Within DFT-r2SCAN, O vacancy in amorphous Ga–Zn–O with a cation ratio Ga:Zn of 1:2 (mean over O sites coordinated by 2 Ga and 1 Zn) (remark: a learned potential made the glass; not checked against measurements) is found to have a site energy relative to the O-site mean in charge state +2 of 0.42 eV.
Within DFT-r2SCAN, O vacancy in amorphous Ga–Zn–O with a cation ratio Ga:Zn of 1:1 (mean over O sites coordinated by 3 Ga and 1 Zn) (remark: a learned potential made the glass; not checked against measurements) is found to have a site energy relative to the O-site mean in charge state +2 of -0.17 eV.
O-vacancy defect in a-In-Ga-Zn-O of metal composition In:Ga:Zn = 4:2:3 (atomic) (average over O sites having 4 In–O bonds) was studied in DFT-r2SCAN (remark: a learned potential made the glass; not checked against measurements), where its site energy relative to the O-site mean in charge state +2 equals 0.07 eV.
Within DFT-r2SCAN, O-vacancy defect in a-In-Ga-Zn-O of metal composition In:Ga:Zn = 3:1:2 (atomic) (O site avg., first neighbours = 1 In + 1 Ga + 1 Zn) (remark: a learned potential made the glass; not checked against measurements) is found to have a site energy relative to the O-site mean in charge state +2 of 0.08 eV.
Within DFT-r2SCAN, H interstitial in an amorphous In-Zn mixed oxide (In:Zn = 1:2 by moles of metal) (average over O sites having 4 Zn–O bonds) (remark: a learned potential made the glass; not checked against measurements) is found to have a site energy relative to the O-site mean in charge state +1 of -0.02 eV.
interstitial hydrogen in amorphous indium gallium zinc oxide (In:Ga:Zn = 4:1:1) (mean over O sites coordinated by 1 In and 2 Ga) was studied in DFT-r2SCAN (remark: a learned potential made the glass; not checked against measurements), where its site energy relative to the O-site mean in charge state +1 equals 0.10 eV.
an O vacancy in amorphous InGaZnO4 of low density (4.75 g/cm³) (mean over O sites bonded to 1 In + 2 Zn) was studied in DFT-r2SCAN (remark: a learned potential made the glass; not checked against measurements), where its site energy relative to the O-site mean in charge state +2 equals -0.25 eV.
Within DFT-r2SCAN, H interstitial in an amorphous In-Ga mixed oxide (In:Ga = 1:1 by moles of metal) (average over O sites having 3 Ga–O bonds) (remark: a learned potential made the glass; not checked against measurements) is found to have a site energy relative to the O-site mean in charge state +1 of 0.01 eV.